Simulation summary

1. HfO2 (Pca21), Sr on Hf's site next to Ta on Hf's site: r2SCAN (remark: Sr_Hf–Ta_Hf(-7) may not be converged; some electrons of Sr_Hf–Ta_Hf(-7) may be the host's own; some electrons of Ta_Hf(-5) may be the host's own; Ta_Hf(-5) may not be converged) E_b for (Sr_Hf–Ta_Hf)[−7] from Sr_Hf[−2] + Ta_Hf[−5] (positive if bound) -1.13 eV